| Formula | Symmetry | System | Method | Remark | Result |
|---|---|---|---|---|---|
| Ta₄PdCo₂Se₁₂ | No. 12 | structure optimized with r2SCAN, axes chosen so that c > a > b | PBEsol | without dispersion, so weakly bound layers or chains may lie too far apart; its Fermi surface is small, so slight doping could change this greatly | resistivity × mean free path (constant MFP, based on direction-averaged conductivity) 172 ×10⁻¹⁶ Ω m² |
| CoReB | No. 62 | - | RPBE | not checked against measurements; the lattice has imaginary phonons at 295 K in one or more functionals | (ρ₀λ)_a, constant mean free path 24.0 ×10⁻¹⁶ Ω m²; ρλ along the b axis at constant λ 8.77 ×10⁻¹⁶ Ω m²; ρ₀λ product along c (constant mean free path approximation) 18.5 ×10⁻¹⁶ Ω m²; ρλ averaged over directions at constant λ 14.3 ×10⁻¹⁶ Ω m² |